Calculated properties

At the r2SCAN meta-GGA level, Zr5Hf [Cmmm] shows a ⟨q_Bader⟩(Hf) of -0.62 e and a ⟨q_Bader⟩(Zr) of 0.13 e.

At the r²SCAN+rVV10 level, FeCH3PO3·H2O [P2_1] shows a ⟨q_Bader⟩(Fe) of 1.49 e, a ⟨q_Bader⟩(H) of 0.28 e, a ⟨q_Bader⟩(C) of -0.74 e, a ⟨q_Bader⟩(P) of 3.67 e and a ⟨q_Bader⟩(O) of -1.46 e.

At the r²SCAN+U+rVV10 level, RbHg2TiBr8 [P-1] shows a ⟨q_Bader⟩(Rb) of 0.87 e, a ⟨q_Bader⟩(Hg) of 0.73 e, a ⟨q_Bader⟩(Ti) of 1.80 e and a ⟨q_Bader⟩(Br) of -0.52 e.

According to r²SCAN+rVV10, NbAuK2Se4 [Fddd] has a ⟨q_Bader⟩(K) of 0.83 e, a ⟨q_Bader⟩(Au) of -0.13 e, a ⟨q_Bader⟩(Nb) of 1.63 e and a ⟨q_Bader⟩(Se) of -0.79 e.